First-principles data

crystal, symmetry, method, wavelength of the dip in R(λ) [nm], reflectivity at the dip [%]
PdCrO4, No. 109, DFT-r2SCAN, 540, 27